We ran HSE12s on Li substituting for Pd (14-fold site) in Sc4IrPd3 in P4/mmm (1 in 12) and found that its density of electronic states g(E) within roughly 0.4 eV on either side of the Fermi level is 0.491 states/eV per atom.
We ran BLYP on NaCl-type InP (remark: doubtful) and found that its density of electronic states g(E) within roughly 0.4 eV on either side of the Fermi level is 0.438 states/eV per atom.
When neutral antisite As on the Bi sublattice (As$_{\mathrm{Bi}}$) (3-fold site) in Bi$_4$As$_2$S$_3$ in P$\bar{3}$m1 (relative to the pure elements, supercell of 36 atoms) is calculated with optB88-vdW, the formation enthalpy is 0.57 eV.
When intermetallic Mg$_2$Ag$_2$In in P4/mbm is calculated with r²SCAN (remark: doubtful), the density of electronic states g(E) within roughly 0.4 eV on either side of the Fermi level is 0.251 states/eV per atom.
We ran HSE12s on a (110) slab of lithium calcium iodide Li$_2$CaI$_4$ in C2/m (13.0 Å thick) and found that its theoretical lowest direct bandgap is 4.952 eV.
When Sr2Cu6As5 in I4/mmm is calculated with PBEsol, the formation energy from the elements is -0.40 eV atom⁻¹.
We ran HSE06 on melilite-type FeBa$_2$Ge$_2$O$_7$ and found that its theoretical occupied-unoccupied gap is 2.195 eV and its largest on-site spin moment is 3.482 Bohr magnetons.
When the (100) surface of Zr3FeCu in C2/m (3.9 Å film) is calculated with EAM (force field), the surface energy σ is 2.33 J/m^2.
We ran HISS on a neutral missing Cd atom (V$_{\mathrm{Cd}}$) (site 2 of 2) in ordered Mg$_{0.375}$Cd$_{0.25}$Zn$_{0.375}$O in Pm (supercell of 32 atoms) and found that its theoretical occupied-unoccupied gap is 1.668 eV, its net magnetic moment of the simulation cell (spin only) is 2 Bohr magnetons and its largest on-site spin moment is 0.790 Bohr magnetons.
When ordered NiSi$_{0.5}$Ge$_{0.5}$ in P2$_1$ is calculated with PBEsol+DMFT, the maximum dynamically screened moment of a d shell in the paramagnetic state is 0.038 Bohr magnetons, the maximum equal-time d-shell moment is 0.969 Bohr magnetons and the mass enhancement factor is 1.148.
When a substitutional Al impurity at the Pt site (Al$_{\mathrm{Pt}}$) in A15 PtNb$_3$ in Pm$\bar{3}$n (1 in every 8 substituted) is calculated with HSE06, the ΔE$_{sub}$ is 0.24 eV.
We ran PET-OMAD-S (machine-learned potential) on a Ga$_5$NP$_4$(100) slab in Imm2 (5.6 Å thick) and found that its surface energy σ is 0.90 J/m^2.
When a 2D slab of hafnium zirconium vanadium sulfide HfZrVS$_6$ in P312 (2L) is calculated with rVV10, the net spin moment is 0.11 μB/atom.
When a neutral missing Ga atom (V$_{\mathrm{Ga}}$) (site 1 of 2) in intermetallic MnRh$_4$CuGa$_2$ in P4/mmm (supercell of 32 atoms) is calculated with PBEsol+DMFT (remark: not the ground state), the maximum dynamically screened moment of a d shell in the paramagnetic state is 3.795 Bohr magnetons and the maximum equal-time d-shell moment is 3.931 Bohr magnetons.
We ran r²SCAN on an ordered Sc$_{0.25}$In$_{0.25}$Ga$_{0.5}$N(010) slab in C2/m (4.7 Å thick) and found that its surface energy σ is 2.27 J/m^2.
When Ge substituting for V (site 1 of 2) in monoclinic InVO4 in C2/m (1 in 4) is calculated with HSE06, the theoretical largest gap near E$_F$ is 3.161 eV, the theoretical occupied-unoccupied gap is 1.516 eV, the net magnetic moment of the simulation cell (spin only) is 1 Bohr magnetons and the largest on-site spin moment is 0.433 Bohr magnetons.